Calculated properties

According to mBEEF, hexagonal MoGa2 (P6222) ((0001) plane strained biaxially by +1.5%) has a calculated band gap of 0.0 eV. According to PET-OMAD-S (machine-learned potential), orthorhombic MgScInAl (Pmmm) (remark: without LO-TO splitting) has a top zone-centre optical mode of 282 1/cm.